crystal & symmetry & system & method & remark & result \\
\hline
reaction Ti(cyclo[CCHCHCHCH])(Cp)* → Ti(Cp)* + cyclo[CCHCHCHCH]* on N/Ti-terminated TiN(100) & - & - & RPBE//rev-vdW-DF2 & - & energy barrier for the surface reaction from the adsorbed initial state 1.87 eV \\
Cl-terminated Si0.5Ge0.5(100)-(2×1) (one Cl per dimer atom) & - & N atom (bonded to 2 H and C, and to Si of the surface; donating 2 H bonds to Cl) of intact adsorbed aniline, surface coverage 0.82 nm⁻² & r²SCAN ΔSCF on r²SCAN+rVV10 geometries & one random arrangement of the alloy & N 1s core-level binding energy (CLBE, from the surface's pre-adsorption vacuum level, aligned to one measured peak) 406.19 eV \\
α-Ga2O3 (R-3c) with Zr on 6.25% of the Ga sites (2.6×10²¹ cm⁻³) & - & periodic array of neutral dopants, at the undoped r2SCAN lattice, no spin-orbit coupling & r²SCAN & not checked against measurements & center of the conduction-band Zr d level relative to the valence band edge 5.70 eV; conduction-band Zr d-level bottom (VBM set to zero) 5.59 eV; upper limit of the conduction-band Zr d level above the valence band maximum (VBM) 5.97 eV; fractional occupancy f of the Zr d resonance in the conduction band 0.0 %; Zr-projected weight of the Zr d resonance in the conduction band 72 % \\
Si-N bond breaking by acid hydrolysis (H3O⁺ in water, Si3N4 cluster model SiF3-NHSiF3) & - & 3 additional explicit water molecules, 1 M etchant, associative mechanism & LC-ωPBE-D3(BJ)/SMD//B3LYP-D4 & this method missed its lab check; in ωB97M-V/SMD it lies below a neighboring minimum, so is no barrier from that side; probably too high, as the hydronium must stay beside the bond & ΔG of TS2 vs. separated reactants (H transfer, 25 °C) 33.8 kJ mol⁻¹ \\
4H-silicon carbide & P63mc & S-B pair (S_C–B_Si), 4H, q = 0, point group C3v & PBEsol at r²SCAN's lattice & - & average B–C bond length over 3 bonds to the defect B 1.686 Å \\
V2AlC (vanadium aluminum carbide) & P63/mmc & one O atom captured by the C monovacancy, O coordinated by 6 V & PBEsol on rescaled r²SCAN geometries & not checked against measurements & interstitial O–vacancy binding energy without zero-point correction (positive = attractive) 1.50 eV; trapping energy of interstitial oxygen at the vacancy (positive if trapping is favourable, including r2SCAN zero-point energy) 1.50 eV \\
single Ta adatom at a square-microfacet (A-type) step on the Os(0001) surface & - & - & transition-state theory on RPBE with r²SCAN+rVV10's prefactor & the same calculation in r2SCAN+rVV10 missed its lab check on barriers & rate constant k(25 °C) per path for hops along the step's lower edge 1.6e-07 s⁻¹; rate constant k(100 °C) per path for hops along the step's lower edge 0.0012 s⁻¹; rate constant k(250 °C) per path for hops along the step's lower edge 32 s⁻¹; rate constant k(400 °C) per path for hops along the step's lower edge 9000 s⁻¹ \\
β-silicon nitride & P63/m & Ti-Mg pair (Ti_Si–Mg_Si), energetically preferred configuration in each charge state & r²SCAN & not checked against measurements & charge-state transition level (-1/-2) referenced to the VBM 0.83 eV; dε(-1/-2)/dP, referenced to the VBM 1 meV/GPa; d[EC − ε(-1/-2)]/dP 13 meV/GPa \\
Mg diffusion along the coincidence interface of Cu(111) with C-terminated 3C-SiC(-1-1-1) & - & 13:9 surface unit cells, twist angle 13.9°, in-plane strain in SiC of -1.4% and -1.4% & r²SCAN & this method missed its lab check; an idealized interface & energy of substitutional Mg relative to the lowest-energy Mg configuration there 0.00 eV; excess energy of the Mg_Cu–V_Cu defect complex over the most favorable Mg state there 0.31 eV \\
wurtzite gallium(III) nitride & - & Li-Ca pair (Li_i–Ca_Ga), energetically preferred configuration in each charge state & DD-r²SCAN & not checked against measurements & charge-state transition level (+1/0) referenced to the VBM 0.60 eV; dε(+1/0)/dP, referenced to the VBM 7 meV/GPa; d[EC − ε(+1/0)]/dP 31 meV/GPa \\
initially bare Mo(100), then modified (added F: 20.2 per nm²) & - & recoil ejection of F from the surface, kick along the outward normal to the F atom, which has 1 F-Mo bond to the surface and is outermost, 0.79 nm² cell at 0 K & r²SCAN molecular dynamics & this method missed its lab check on differences between elements' cohesive energies; not converged with the k-mesh & recoil energy threshold 5.81 eV; threshold recoil energy normalized to the frozen-atom removal energy 1.05 \\
H2 adsorbed on Si-terminated CoSi2(111) precovered with 10.8 H per nm² & - & 1.12 nm² of surface per periodic cell & optB88-vdW//rev-vdW-DF2 & the same calculation in rev-vdW-DF2 missed its lab check on clean surfaces & chemisorption or physisorption energy (negative if bound) -0.08 eV; E_ads − E_ads(clean surface), positive if weaker -0.01 eV \\
indium gallium oxide (amorphous, 1 In per 5 Ga) & - & O atom (of a hydroxyl; neighbours Ga at 2.02 Å (which has 5 O), Ga at 2.15 Å (5 O), In at 2.32 Å (6 O); H at 0.991 Å; 0.99 Å from the defect) at interstitial H (charge +1; as a hydroxyl; nearest metals Ga at 2.5 Å, Ga at 2.6 Å, In at 2.8 Å, Ga at 2.8 Å and Ga at 2.8 Å) & r²SCAN ΔSCF & a learned potential made the glass; includes a lasting rearrangement of the glass; without the cell's charged background, about 0.2 eV higher per unit of positive charge & core-electron binding energy shift ΔCEBE of O 1s from the O mean in the defect-free film 1.31 eV \\
first transition state in the aqueous oxidation of the Si-C bond of Si(OSiH3)2(OH)-CH3 (a cluster model of a low-k organosilicate) by H2O2 & - & 3 further explicit waters, etchant at 1 mol/L, multistep oxidation; at this point: Si-O forms and 2 H transfers & B3LYP-D4/C-PCM & - & Si–C distance to the leaving group 1.873 Å; magnitude of the imaginary wavenumber 598 cm^-1; interatomic distance r(Si-O) for the developing bond 1.911 Å; ∠(forming bond, bond to LG) 86 deg \\
AlP (aluminium phosphide) & F-43m & Cu substituting for Al at the P core of a 30° Shockley partial, Burgers vector 1/6⟨112⟩, line along ⟨110⟩, glide plane (111), core structure: glide set, with its core atoms paired along the line, one defect per 15.5 Å of line & r²SCAN & this method missed its lab check in Si; the clean dislocation would itself be charged; includes the potential of a charged line, which depends on the cell & Eb to the dislocation (q = -1, Eb > 0 attractive) 0.95 eV \\
amorphous In-Zn oxide (In:Zn = 1:1) & - & In atom (bonded to 6 O; 3.84 Å from the defect) at an O vacancy with one H 2.0 Å away (charge -1; as H on metal; the missing O was bonded to 3 In and 1 Zn; the metals nearest to the vacant site are Zn at 1.5 Å, In at 2.0 Å, In at 2.3 Å, In at 2.8 Å and In at 3.0 Å) & HSE06 on r²SCAN geometries & such values missed their lab check, which had only other elements; a learned potential made the glass; it may ionize in a larger cell; metals trap two of the electrons, and in HSE06 such forms are almost never as stable as charge +1 & C_Q(¹¹⁵In) 256 MHz \\
C on N's site with added H near the interface of pseudomorphic Al0.25Ga0.75N on GaN(0001) & - & 3.6 Å into the Al0.25Ga0.75N from interface 1, the Ga face, (0001), of GaN against Al0.25Ga0.75N & r²SCAN & one site in one model; not checked against measurements & passivation reaction energy relative to H2 molecules, with the Fermi level at GaN midgap (negative if exothermic) -0.28 eV \\
a-InGaZnO (In:Ga:Zn = 1:1:2) & - & In atom (bonded to 5 O and 1 H; to 5 O without the defect; 2.18 Å from the defect) at interstitial H (charge -1; as H on metal; nearest metals Ga at 1.7 Å, Zn at 2.2 Å, In at 2.2 Å, Zn at 2.8 Å and In at 3.1 Å) & LAK on r²SCAN geometries & such values missed their lab check, which had only other elements; a learned potential made the glass; usually not the lowest form at this charge & C_Q(¹¹⁵In) -176 MHz \\
intermetallic ZrAl & Cmcm & vacancy-N pair (V_Zr–N_i), in a hole beside the vacant site & r²SCAN & another form has nearly the same energy & ΔV_rel, 192-site supercell -4.8 Å³; shortest defect–Al distance 2.02 Å; N–vacancy-centre distance 3.72 Å \\
H-covered Ge(110) surface, apart from the reacting sites & - & reaction PH2* + H* → PH* + H2(g) (elimination from an adsorbed fragment; the group's H leaves with the other site's H) at two bonded surface atoms (Ge-PH2 and Ge-H), cell cross-section 1.36 nm² parallel to the surface & r²SCAN+rVV10 & not checked against measurements & forward reaction barrier, Ea,fwd 2.02 eV; energetic span of the reaction path, desorption included (largest rise from any state to a later one) 2.02 eV \\
Si(110) with a single hydrogen atom chemisorbed on each first-layer silicon atom & - & etch step (*Si)Si(OH)3 + H2O(g) + NH3(g) → *SiH + NH3(g) + Si(OH)4(g) (H2O breaking the last Si-Si back bond, with NH3 as the proton's relay; once the site has reacted with 2 H2O), computational cell spanning 1.25 nm² in the surface plane & HSE06-D3(BJ)//r²SCAN+rVV10 & r2SCAN+rVV10 missed its lab check on barriers; a higher saddle may lie on the way; may include the relief of strain in an etched pit; the saddle covers only a later part of the step; the saddle covers only part of the step & reverse barrier from the adsorbed products 2.18 eV \\
wurtzite aluminum nitride & P63mc & Ti-S pair (Ti_Al–S_N), charge 0, spin 1, about C3v symmetry, nucleus: Ti with 4 N at 2.04 to 2.42 Å and 1 S at 2.35 Å, part of the defect and with the most spin & r²SCAN on HSE06 geometries & - & Voronoi spin population of the atom 1.432 electrons \\
hexagonal germania & - & vacancy-Hf pair (V_O–Hf_Ge), charge +1, spin 1/2, about C1 symmetry, nucleus: O with 2 Ge at 1.74 Å, 4.43 Å from the atom with the most spin & PBEsol on HSE06 geometries & this charge is never the stable one & Fermi contact hyperfine coupling a_iso of ¹⁷O -10.8 MHz; anisotropic part b of the ¹⁷O hyperfine interaction (A∥ = a_iso + 2b) -1.30 MHz; quadrupolar coupling constant χ of oxygen-17 -7.38 MHz; Voronoi spin population of the atom 0.009 electrons \\
BPSG oxide with atomic ratios B/Si = 3/14 and P/Si = 2/14 (simulation cell Si28B6P4O75) & - & reaction P-O + HCl → P-Cl + H-O of one molecule with one P-O bond, one representative bond, r = 1.57 Å, attacked atom P (neighbors O ×4), leaving atom O (neighbors P ×1, Si ×1, bond angle 123°) & rev-vdW-DF2 on r²SCAN+rVV10 geometries & the same calculation in r2SCAN+rVV10 missed its lab check on reaction energies; the glass is a bond-switching model & energy of the product minus that of the free molecule plus the empty glass 0.57 eV \\
amorphous In-Zn oxide (In:Zn = 2:1) & - & O atom (bonded to 2 In and 2 Zn at 2.01 to 2.28 Å), defect-free, quenched sample 6 & HSE06 on r²SCAN geometries & such values missed their lab check; a learned potential made the glass & electric quadrupole coupling constant C_Q of the O-17 nucleus 1.83 MHz \\
hydroxylated α-Al2O3(0001), with 15.3 bridging OH per nm² & - & C atom (in CH3AlClO3; bonded to 2 H, O and Al) of the adsorbed product of the step O-AlMeCl* + O3 → O-AlCl(CH2-OOOH)* (earlier: AlMe2Cl monomer binds at O-H and loses Me as CH4), coverage 0.73 per nm² & r²SCAN ΔSCF on r²SCAN+rVV10 geometries & its lab check passed, but had no case like this; the product may have lower forms & C 1s core-level binding energy (CLBE, from the surface's pre-adsorption vacuum level, aligned to one measured peak) 288.89 eV \\
rhombohedral LAO & - & N-N pair (N_O–N_O), energetically preferred configuration in each charge state & r²SCAN & not checked against measurements & charge-state transition level (+4/+3) referenced to the VBM 0.34 eV \\
NbC (niobium monocarbide) & Fm-3m & Ti solute, Δμi ≤ 0 and vacancy E_f ≥ 0 as the only bounds on the rich limits, no limits from other compounds & r²SCAN & this method missed its lab check; this route is in doubt & Q (V_Nb mechanism, equilibrium, Nb-rich, from the most stable site) 8.10 eV; activation energy for Nb-vacancy-mediated diffusion at equilibrium under C-rich conditions, referenced to the most stable site 8.04 eV \\
W(110)/a-HfO2/W(110) stack with 6.2 extra O atoms per nm² & - & W atom (bonded to 2 O at 2.20 to 2.35 Å, 9 W at 2.66 to 3.27 Å and 1 Al at 2.70 Å; bonded to the added Al; in the electrode's outer plane) at Al on W's site (in the electrode's outer plane) in a stack & LAK ΔSCF on r²SCAN geometries & atoms' shifts narrowly missed their lab check; one small model of the interface; the stack has a lower, rebuilt form & Fermi-level-referenced W 4f7/2 binding energy (calibrated with one measured line) 31.05 eV; W 4f BE shift vs. the mean BE inside the defect-free electrode -0.11 eV \\
m-zirconium dioxide & - & Y-Ti pair (Y_Zr–Ti_Zr), charge 0, spin 1/2, about C1 symmetry, nucleus: Y with 7 O at 2.16 to 2.47 Å, part of the defect, 4.61 Å from the atom with the most spin & HSE06 & a lower, rearranged state exists; the isotropic part lacks core polarization & ⁸⁹Y Fermi contact coupling a_iso -4.66 MHz; anisotropic ⁸⁹Y hyperfine parameter b (A∥ = a + 2b) -1.08 MHz \\
Li/Hf co-substituted GaN in the layered hexagonal phase, kept flat, with cation-site fractions of 8.33% and 16.7%, respectively & - & fully relaxed Ga36Hf8Li4N48 supercell, one special quasi-random structure & r²SCAN+rVV10 & not checked against measurements & a-axis lattice parameter 3.397 Å; lattice constant c 4.600 Å \\
gas-phase ligand metathesis Sb(N(CH3)2)3 + BH3 → SbH(N(CH3)2)2 + BH2N(CH3)2 & - & - & ωB97X-D3(BJ) & - & entropy of reaction at 298 K and 1 bar 20.2 J/(mol K); zero-point energy difference (products minus reactants) 10.3 kJ mol⁻¹ \\